| formula | system | method | remark | isotropic ⁶⁹Ga hyperfine coupling a [MHz] | axial ⁶⁹Ga hyperfine coupling b (A∥ = a + 2b) [MHz] |
|---|---|---|---|---|---|
| wurtzite GaN | substitutional cadmium on the gallium site adjacent to a missing nitrogen atom (Cd(Ga)–v(N)), charge +1, spin 1/2, about Cs symmetry, nucleus: Ga with 4 N at 1.89 to 1.96 Å, 3.18 Å from the atom with the most spin | r²SCAN on HSE06 geometries | this charge is never the stable one; rough, as it's sensitive to the k-mesh; the isotropic part lacks core polarization; in a test radical the isotropic part was over 25% off the all-electron value | 19.2 | 0.83 |
| β-Ga₂O₃ | substitutional hafnium on the gallium site adjacent to substitutional zinc on the gallium site (Hf(Ga)–Zn(Ga)), charge +1, spin 1/2, on the Ga site with 4 O at a mean 1.84 Å and the Ga site with 6 O at a mean 2.00 Å, about C1 symmetry, nucleus: Ga with 4 O at 1.81 to 1.90 Å, 1.9 Å from the atom with the most spin | PBEsol on HSE06 geometries | the isotropic part lacks core polarization | -51.5 | -1.19 |